DFT results

xenon dibromide (XeBr₂) (space group #139) / DFT (LDA) / C11: 8.55 GPa / C12: 10.22 GPa / C13: -1.34 GPa / C33: 68.28 GPa / C44: 1.72 GPa